| Crystal | Case | Method | Remark | Removal energy (at the easiest site found, with any ligands taken from the surface) [eV] |
|---|---|---|---|---|
| Ge(100)-(2×1) slab with one H per dimer atom, after 3.1 HCl molecules per nm² are adsorbed | removal of one surface atom as GeCl2(g), surface unit cell of 1.28 nm² | RPBE//r2SCAN+rVV10 | not checked against measurements; a rebuilt layer, which a real surface needn't reach; an upper bound | 0.23 |
| initially clean Rh(100) after adsorption of 20.9 F atoms per nm² | removal of one surface atom as RhF3(g), surface unit cell of 1.15 nm² | r2SCAN+rVV10 | not checked against measurements; a rebuilt layer, which a real surface needn't reach; an upper bound; its electronic state is in doubt; r2SCAN+rVV10's magnetism here may be an artefact | 4.29 |
| initially bare ZrN(100), after replacing 9.5 N per nm² by 2 O each | removal of one surface atom as NO(g), 0.84 nm² cell | RPBE//r2SCAN+rVV10 | not checked against measurements; a rebuilt layer, which a real surface needn't reach; an upper bound; the slab may be too thin | 10.71 |
| hydroxylated monoclinic ZrO<sub>2</sub>(001) with 7.5 μ-OH per nm², after adsorbing 5.6 HCl/nm² | removal of one surface atom as H2O(g), surface unit cell of 1.07 nm² | rev-vdW-DF2//r2SCAN+rVV10 | not checked against measurements; a rebuilt layer, which a real surface needn't reach; an upper bound | 1.12 |
| NiAl (110) surface, bare before adsorption, with 17.3 × 10¹⁴ F atoms/cm² adsorbed | removal of one surface atom as AlF3(g), surface unit cell of 0.92 nm² | RPBE//r2SCAN+rVV10 | not checked against measurements; a rebuilt layer, which a real surface needn't reach; an upper bound | 1.48 |
| initially clean Au(111) after adsorption of 3.4 O atoms per nm² | removal of one surface atom as Au(g), surface unit cell of 0.87 nm² | RPBE//r2SCAN+rVV10 | not checked against measurements; a rebuilt layer, which a real surface needn't reach; an upper bound | 2.82 |
| (111) surface of silicon with one F atop every top-layer Si atom | removal of one surface atom as SiF(g), surface unit cell of 1.15 nm² | r2SCAN+rVV10 | not checked against measurements; an upper bound | 6.09 |
| (10-10) surface of GaN, capped with one OH per top-layer Ga and one H per top-layer N, after uptake of 8.1 HF per nm² | removal of one surface atom as GaF3(g), surface unit cell of 0.99 nm² | RPBE//r2SCAN+rVV10 | not checked against measurements; a rebuilt layer, which a real surface needn't reach; an upper bound | 2.60 |
| 4H-SiC(0001), with one H on each top Si atom, after replacing 6.1 H per nm² by Br | removal of one surface atom as SiBr(g), 0.98 nm² cell | HSE06//r2SCAN+rVV10 | not checked against measurements; an upper bound; on the hexagonally stacked one of this polytype's two terraces | 8.64 |
| OH-terminated MgO(111) (initial bridging hydroxyl density 13.1 nm⁻²) with 3.3 OH/nm² exchanged for F | removal of one surface atom as MgF2(g), surface unit cell of 0.92 nm² | rev-vdW-DF2//r2SCAN+rVV10 | not checked against measurements; an upper bound | 7.05 |
| initially bare diamond(100), with symmetric dimers (2×1), after adsorbing 4.0 HF per nm² | removal of one surface atom as CF4(g), 1.01 nm² cell | rev-vdW-DF2//r2SCAN+rVV10 | not checked against measurements; an upper bound; r2SCAN+rVV10's magnetism here may be an artefact | 13.10 |
| α-quartz SiO2(10-10) with 7.6 vicinal silanols per nm², after adsorbing 3.1 HF per nm² | removal of one surface atom as H2O(g), surface unit cell of 1.31 nm² | RPBE//r2SCAN+rVV10 | not checked against measurements; an upper bound | 0.09 |
| previously adsorbate-free (110) face of rutile-structure GeO<sub>2</sub> in which 2 bromine atoms take the place of each of 1.9 oxygen atoms per nm² | removal of one surface atom as GeBr4(g), surface unit cell of 1.07 nm² | r2SCAN+rVV10 | not checked against measurements; an upper bound; sensitive to the slab's thickness | 3.09 |
| initially clean Nb(110) after adsorption of 6.5 F atoms per nm² | removal of one surface atom as NbF5(g), surface unit cell of 0.92 nm² | rev-vdW-DF2//r2SCAN+rVV10 | not checked against measurements; an upper bound | 7.10 |
| tetragonal SrTiO<sub>3</sub>(001) (SrO termination), clean at the outset, carrying 9.9 adsorbed HF per nm² | removal of one surface atom as SrF2(g), surface unit cell of 1.21 nm² | rev-vdW-DF2//r2SCAN+rVV10 | not checked against measurements; a rebuilt layer, which a real surface needn't reach; an upper bound | 4.13 |